Crystal & Case & Functional & Remark & Result \\
\hline
amorphous Ga-Zn oxide (Ga:Zn = 5:1) & O atom (bonded to 2 Ga and 1 Zn; 3.88 Å from the defect) at interstitial H (charge -1; as H on metal; nearest metals Ga at 1.7 Å, Ga at 1.8 Å, Ga at 2.8 Å, Ga at 3.0 Å and Ga at 3.6 Å) & r2SCAN & such values missed their lab check; a learned potential made the glass; usually not the lowest form at this charge; includes a lasting rearrangement of the glass & quadrupole coupling C_Q of ¹⁷O 5.42 MHz; field-gradient asymmetry η 0.48 \\
amorphous ternary oxide containing indium and gallium in a mole ratio of 1 to 1 & O atom (bonded to 2 In and 1 Ga; 2.88 Å from the defect) at an O vacancy holding two H (charge 0; as two H on metals; the missing O was bonded to 3 Ga; nearest metals Ga at 1.6 Å, Ga at 2.1 Å, Ga at 2.4 Å, In at 3.3 Å and Ga at 3.4 Å) & LAK on r2SCAN geometries & such values missed their lab check; a learned potential made the glass; includes a lasting rearrangement of the glass & quadrupole coupling C_Q of ¹⁷O 5.30 MHz \\
amorphous Ga-Zn oxide (Ga:Zn = 1:2) & O atom (bonded to 4 Zn at 1.92 to 1.99 Å), defect-free, quenched sample 7 & r2SCAN & such values missed their lab check; a learned potential made the glass & quadrupole coupling C_Q of ¹⁷O 1.70 MHz; field-gradient asymmetry η 0.42 \\
amorphous ternary oxide containing gallium and zinc in a mole ratio of 1 to 5 & O atom (bonded to 4 Zn; 2.83 Å from the defect) at an O vacancy holding one H (charge +1; as H on metal; the missing O was bonded to 5 Zn; nearest metals Zn at 2.1 Å, Zn at 2.1 Å, Zn at 2.4 Å, Zn at 2.4 Å and Zn at 2.8 Å) & HSE06 on r2SCAN geometries & such values missed their lab check; a learned potential made the glass & quadrupole coupling C_Q of ¹⁷O 2.76 MHz \\
In-Ga-Zn oxide (amorphous, 5:1:6 metal atomic ratio) & O atom (bonded to 4 In; to 3 In and 1 Zn without the defect; 2.38 Å from the defect) at an O vacancy holding one H (charge -1; as H on metal; the missing O was bonded to 3 In and 1 Zn; nearest metals Zn at 1.7 Å, In at 1.9 Å, In at 2.7 Å, Zn at 3.1 Å and In at 3.2 Å) & LAK on r2SCAN geometries & such values missed their lab check; a learned potential made the glass; metals trap two of the electrons, and in HSE06 such forms are almost never as stable as charge +1 & quadrupole coupling C_Q of ¹⁷O 3.43 MHz \\
amorphous In-Ga-Zn oxide (In:Ga:Zn = 1:4:1) & O atom (bonded to 3 Ga at 1.83 to 1.99 Å), defect-free, quenched sample 7 & r2SCAN & such values missed their lab check; a learned potential made the glass & quadrupole coupling C_Q of ¹⁷O -4.79 MHz; field-gradient asymmetry η 0.79 \\
In-Ga-Zn oxide (amorphous, 3:2:1 metal atomic ratio) & O atom (bonded to 3 In; 2.36 Å from the defect) at interstitial H (charge -1; as a hydroxyl; nearest metals Ga at 2.4 Å, In at 2.5 Å, In at 2.8 Å, In at 3.0 Å and In at 3.6 Å) & HSE06 on r2SCAN geometries & such values missed their lab check; a learned potential made the glass; it may ionize in a larger cell; metals trap two of the electrons, and in HSE06 such forms are almost never as stable as charge +1 & quadrupole coupling C_Q of ¹⁷O 5.33 MHz \\
amorphous ternary oxide containing gallium and zinc in a mole ratio of 1 to 1 & O atom (bonded to 3 Ga at 1.87 to 2.07 Å), pristine, quenched model 4 & HSE06 on r2SCAN geometries & such values missed their lab check; a learned potential made the glass & quadrupole coupling C_Q of ¹⁷O 5.22 MHz \\